First-principles data

Formula & Case & Functional & Remark & Result \\
\hline
hydroxylated HfO2 (monoclinic) (001), 7.6 bridging OH/nm^2 & reaction O-H* + Ta(NMe2)5 → O-Ta(NMe2)4* + HNMe2 (first ligand exchange), 1.06 nm² surface cell & r²SCAN+rVV10 & - & zero-point correction to the adsorption energy before reaction 0.00 eV; zero-point correction to the reaction energy (from the separated reactants to the separated products) -0.02 eV \\
α-quartz SiO2(10-10) with 7.6 vicinal silanols per nm² & ordered monolayer of the aminosilane C16H37NSi (O-H* + R-SiMe2(NMe2) → O-SiMe2R* + HNMe2, R = dodecyl), packing density 2.55 molecules/nm², 2 per supercell & BEEF-vdW on rev-vdW-DF2 geometries & not checked against measurements & reaction energy per molecule (from the uncoated surface and the gas, negative if favourable) -1.40 eV \\